DFT results

Within r2SCAN+rVV10, BaNd₂S₄(110) (I4̄2d, No. 122) is found to have a surface formation energy of 0.88 J/m^2.